formula, space group, system, theory, remark, work function φ [eV], measured
TaRhP, Pnma, "(001) surface, 10.7 Å film", GGA-PBEsol, -, 4.39, -
(001) tetragonal Co3PtNi2 surface, "I41/amd, tetragonal", 21.0 Å film, GGA-PBEsol, -, 4.82, -
Sr2BiF2, -, "(101) film, about 8 Å thick (on the ordered crystal's own axes), with H for the outermost F", MS1, doubtful, 2.11, -
TiCo, -, "slab model of the (001) surface, about 8 Å thick, with Ir for the outermost Co", BEEF-vdW, -, 4.80, -
(110) tetragonal Y4AgZn surface, "P4/mmm, tetragonal", 12.5 Å film, optB86b-vdW, -, 3.26, -
La2PtSe, R-3m, "(10-10) surface, 12.0 Å film", r2SCAN meta-GGA, -, 3.17, -
(010) monoclinic FeNiB2 surface, "P21/m, monoclinic", 4.5 Å film, r2SCAN meta-GGA, doubtful, 5.14, -
(110) tetragonal MgYPd2 surface, "P4/mmm, tetragonal", 9.5 Å film, r2SCAN meta-GGA, -, 3.57, -
(11-20) rhombohedral Y5N surface, "R-3m, rhombohedral", 5.2 Å film, r²SCAN+SOC, -, 2.96, -
(100) tetragonal MnCo4Ni4 surface, "I4/mmm, tetragonal", 11.1 Å film, GGA-PBEsol, -, 4.57, -
HfTa3C2As2, P3m1, "(11-20) surface, 8.3 Å film", rev-vdW-DF2, -, 4.39, -
HfCo6Zn5, -, "(010) film, about 12 Å thick ({110} on the underlying cubic axes), with Hg for the outermost Zn", N12, -, 4.31, -
(001) monoclinic MnCoPt2Ni2 surface, "P2/m, monoclinic", 12.7 Å film, HSE06 hybrid DFT, -, 4.59, -
(110) tetragonal Mg5PdAg4 surface, "P4/mmm, tetragonal", 9.2 Å film, GGA-PBEsol, -, 4.06, -
Sc6ZnBi2, P-62m, "(10-10) surface, 20.2 Å film", GGA-PBEsol, -, 3.45, -
(100) orthorhombic Mg3PdCu surface, "Cmcm, orthorhombic", 8.9 Å film, HSE06 hybrid DFT, -, 3.88, -
(10-10) hexagonal YCuZn surface, "P-62m, hexagonal", 6.1 Å film, r²SCAN+SOC, -, 3.02, -
(110) tetragonal TaPdZn2 surface, "P4/mmm, tetragonal", 10.1 Å film, r²SCAN+SOC, -, 4.51, -
(110) tetragonal Ti3TaRu4 surface, "P4/mmm, tetragonal", 6.5 Å film, HSE06 hybrid DFT, -, 4.63, -
MnSbTe, -, "neutral tellurium-on-antimony antisite in a sheet, 36-atom cell", HSE06 hybrid DFT, doubtful, 4.46, -
Y3IrNi2Al3, P-62m, "(10-10) surface, 6.0 Å film", GGA-PBEsol, -, 2.98, -
(100) tetragonal BaMgGaSn2 surface, "I-4m2, tetragonal", 9.4 Å film, GGA-PBEsol, -, 3.28, -
(10-10) hexagonal RuZn2Si surface, "P63/mmc, hexagonal", 3.4 Å film, BEEF-vdW, -, 4.07, -
(11-20) epsilon-Fe2N-type ditungsten carbide surface, -, 5.2 Å film, GGA-PBEsol, -, 3.99, "W2C (phase not stated): work function = 3.85 eV (polycrystal, carburised W wire, phase presumed W2C, Richardson constant A = 0.35 A/cm2/K2, thermionic emission)"